Simulation summary

cubic perovskite TiPbO$_3$, started as Pmmm / SCAN / energy relative to the P4mm phase 28.48 meV atom⁻¹